- Y2NiGa8 (space group P4/mmm, no. 123): r2SCAN Vzz(Ni) -1.59 ×10²¹ V/m², Ni quadrupolar asymmetry parameter ηQ 0.00, unsigned quadrupole coupling constant (QCC) of Ni 6.21 MHz, highest nuclear quadrupole resonance frequency of nickel 3.11 MHz
- C12H10CuN6S2 (space group C2/c, no. 15): r2SCAN+rVV10 Vzz(Cu) -7.15 ×10²¹ V/m², Cu quadrupolar asymmetry parameter ηQ 0.13, unsigned quadrupole coupling constant (QCC) of Cu 38.0 MHz, highest nuclear quadrupole resonance frequency of copper 19.1 MHz, Vzz(S) 20.8 ×10²¹ V/m², S quadrupolar asymmetry parameter ηQ 0.05
- BaMg2In4Al (space group R-3m, no. 166): r2SCAN Vzz(Ba) -2.15 ×10²¹ V/m², Ba quadrupolar asymmetry parameter ηQ 0.00, unsigned quadrupole coupling constant (QCC) of Ba 12.3 MHz, highest nuclear quadrupole resonance frequency of barium 6.13 MHz, Vzz(Mg) 0.31 ×10²¹ V/m², Mg quadrupolar asymmetry parameter ηQ 0.00
- KAgCeBr6 (space group P-31c, no. 163): r2SCAN+rVV10 Vzz(Br) -9.03 ×10²¹ V/m², Br quadrupolar asymmetry parameter ηQ 0.16, unsigned quadrupole coupling constant (QCC) of Br 67.4 MHz, highest nuclear quadrupole resonance frequency of bromine 33.8 MHz
- CaCuAl6 (space group P4/mmm, no. 123): r2SCAN Vzz(Ca) 1.19 ×10²¹ V/m², Ca quadrupolar asymmetry parameter ηQ 0.00, unsigned quadrupole coupling constant (QCC) of Ca 1.17 MHz, highest nuclear quadrupole resonance frequency of calcium 0.251 MHz, Vzz(Cu) -0.76 ×10²¹ V/m², Cu quadrupolar asymmetry parameter ηQ 0.00
- La3SbTe2 (space group P-3m1, no. 164): r2SCAN+rVV10 Vzz(Sb) 1.58 ×10²¹ V/m², Sb quadrupolar asymmetry parameter ηQ 0.00, unsigned quadrupole coupling constant (QCC) of Sb 20.7 MHz, highest nuclear quadrupole resonance frequency of antimony 6.21 MHz, Vzz(Te) -0.76 ×10²¹ V/m², Te quadrupolar asymmetry parameter ηQ 0.00
- HfTiPd (space group P4/nmm, no. 129): r2SCAN Vzz(Hf) 5.14 ×10²¹ V/m², Hf quadrupolar asymmetry parameter ηQ 0.00, unsigned quadrupole coupling constant (QCC) of Hf 419 MHz, highest nuclear quadrupole resonance frequency of hafnium 89.8 MHz, Vzz(Ti) 1.93 ×10²¹ V/m², Ti quadrupolar asymmetry parameter ηQ 0.00
- RhPdSn (space group P63/mmc): r2SCAN Vzz(Sn) 13.3 ×10²¹ V/m², Sn quadrupolar asymmetry parameter ηQ 0.00